Crystal & System & Method & Remark & Result \\
\hline
isolated slab with 6 metal-atom layers built from bulk P21/c ZrO$_{2}$ in the (100) orientation & 1 O removed per 28 Å² of each surface, with 2 F added in place of each & r²SCAN+rVV10 & the same calculation in HSE06 missed its lab check; the k-mesh can miss a band edge & depth of the bulk valence band maximum below the average of the two surface vacuum levels 8.96 eV \\
vacuum-separated Hf$_{0.5}$Zr$_{0.5}$O$_{2}$ (110) slab containing 4 cation planes and constructed from the tetragonal structure (space group P42/nmc) & indexed on a 3.6 × 3.6 × 5.2 Å cell, Hf and Zr in alternate planes, in-plane lattice relaxed, with areas as cut, bare, held to its symmetry & r²SCAN+rVV10 & the same calculation in HSE06 missed its lab check; keeps its phase only while its symmetry is held; the k-mesh can miss a band edge & depth of the bulk valence band maximum below the average of the two surface vacuum levels 8.38 eV \\
a free-standing (001) film of 6 cation layers cut from polar orthorhombic (Pca21) HfO2 & polar axis c, 1×2 cell, with 1 × (OH⁻ added on the positive face and H⁺ added on the negative face) per 52 Å² cell & HSE06 on r²SCAN+rVV10 geometries & this method missed its lab check; sensitive to the arrangement of H; the k-mesh can miss a band edge & IE from the bulk valence band edge (P⁺ face) 8.97 eV; IP (bulk VBM, P⁻ surface) 8.17 eV \\